{"compound": "WMo3Cu2Al10", "space_group": "Cmmm", "system": "neutral W-on-Mo antisite (next to 12 Al), 32-atom cell, from the pure elements", "method": "DFT-PBEsol", "formation energy [eV]": 0.56}
{"compound": "Si5CGe4", "space_group": "I-4", "system": "neutral Si_Ge defect, 40-atom cell, from the pure elements", "method": "DFT-HSE06", "remark": "doubtful: it includes the strain energy of another functional's geometry", "formation energy [eV]": -0.05}
{"compound": "SrScPO", "space_group": "Pmc21", "system": "neutral O vacancy, 32-atom cell, from the pure elements", "method": "DFT-r2SCAN", "formation energy [eV]": 7.03}
{"compound": "Nb2WMoSe8", "space_group": "P3m1", "system": "neutral V_Se defect (site 4 of 8), 36-atom cell, from the pure elements", "method": "rMS-RPBEl", "remark": "doubtful: it includes the strain energy of another functional's geometry", "formation energy [eV]": 3.20}